Computed values

Ti2IrCo2Al [Amm2] was studied in PBE, where its average DOS within approximately ±0.2 eV of the Fermi level equals 0.735 states/eV per atom. HfC2 [P6/mmm] was studied in rSCAN, where its average DOS within approximately ±0.2 eV of the Fermi level equals 0.259 states/eV per atom and its mean magnitude of the group velocity on the Fermi surface equals 9.365 10⁵ m/s. ZrPd3Si3Ge [Pm] was studied in PW91, where its average DOS within approximately ±0.2 eV of the Fermi level equals 0.383 states/eV per atom. InGaNAs [P3m1] (+1.2% uniaxial strain along [0001]) was studied in PBEsol, where its average DOS within approximately ±0.2 eV of the Fermi level equals 0.115 states/eV per atom, its strain-induced change in total energy equals 1.203 meV atom⁻¹ and its σ (uniaxial, tension positive) equals 1.834 GPa.